According to r²SCAN, Bi₃O₃(OH)Cl₂ (space group P1) has a net spin moment of 0.00 μB/atom.
At the GGA-PBE level, Co₃Al₃Si₄ (space group Im3̄m) shows an E_form of -0.45 eV per atom.
According to r²SCAN, LaPd2Be (space group Cmcm) has an E_form of -0.65 eV per atom.
According to r²SCAN, ThPtGe (space group P6₃/mmc) has a theoretical density of 12.65 g/cc, an energy above the convex hull of competing phases of 12 meV atom⁻¹, an atomisation energy per atom of 6.36 eV per atom and an electronic density of states at the Fermi level N(E_F) of 0.40 per eV per atom.
At the r²SCAN level, CoPd (space group P6̄m2) shows a theoretical density of 10.50 g/cc, an energy above the convex hull of competing phases of 124 meV atom⁻¹, an atomisation energy per atom of 4.31 eV per atom and an electronic density of states at the Fermi level N(E_F) of 0.94 per eV per atom.
According to a study of an altermagnet's splitting in HSE06 (with r2SCAN+U+rVV10's k-mesh correction), MnCl₂ (space group Pnnm) (remark: from a coarse k-mesh) has an average altermagnetic splitting ⟨ΔE⟩ from HSE06 of 0.101 eV.
At the r2SCAN+U level, BaMoSi2O6 (space group I4/m) shows a maximum local magnetic moment of 1.99 Bohr magnetons, a magnetization of 0.00 T and an energetic preference for ferromagnetism over the lowest-lying alternative ordering of -688 meV per magnetic atom.
At the r²SCAN level, Ca₃Rh₄Ge₄ (space group I4̄3m) shows a net spin moment of 0.00 μB/atom.
According to HSE, K₂WTcO₆ (space group P4/mmm) has a maximum local magnetic moment of 1.50 Bohr magnetons and a magnetization of 0.00 T.
At the HSE level, CsAgTe (space group P4/nmm) shows a theoretical E_gap of 1.75 eV.
According to r2SCAN+rVV10, Ni₂MnS₂ (space group P3̄m1) has a net spin moment of 0.62 μB/atom.
According to GGA-PBE, double perovskite Ca₂MgTeO₆ has a net spin moment of 0.00 μB/atom.
According to GGA-PBE, CaBrCl (space group P2₁/c) has a net spin moment of 0.00 μB/atom.
According to HSE, PtSBr (space group C2/m) has a theoretical E_gap of 2.11 eV.
According to r²SCAN, CeReFeB6 (space group Pmmm) has a compression modulus of 244 GPa.
According to r²SCAN, Rh2MnGa (space group Fm-3m) has a G-modulus of 83 GPa and a modulus of elasticity of 220 GPa.